Simulation summary

Sr5CaMg2Ag4 in I4/mmm
functional: PBEsol
lowest optical phonon at the zone centre (negative if imaginary): 37.45 cm⁻¹